First-principles data

* Na₂LaYSe₄ (P2/m, No. 10): HSE06 V/N 27.1 Å3/atom